{"formula": "SiGeS₄", "sg": "I4̄, tetragonal", "case": "-1% biaxial strain in the (100) plane", "xc": "r²SCAN", "energy relative to the unstrained cell [meV/atom]": 1.219, "mean in-plane stress, positive in tension [GPa]": -0.763}
{"formula": "In₂SbAs", "sg": "P4̄m2, tetragonal", "case": "+0.5% uniaxial strain along [110]", "xc": "SevenNet-l3i5+D3(BJ) (machine-learned potential)", "energy relative to the unstrained cell [meV/atom]": 0.075, "uniaxial stress, positive in tension [GPa]": 0.154}
{"formula": "CdSe", "sg": "P42/mnm", "case": "+4.5% biaxial strain in the (100) plane, other dimensions held", "xc": "r²SCAN", "remark": "doubtful: two programs disagree under PBEsol", "energy relative to the unstrained cell [meV/atom]": 36.58}
{"formula": "PbTi₃O₇", "sg": "P2₁/m, monoclinic", "case": "-1% uniaxial strain along [100]", "xc": "GFN1-xTB (tight binding)", "energy relative to the unstrained cell [meV/atom]": 0.539, "uniaxial stress, positive in tension [GPa]": -1.641}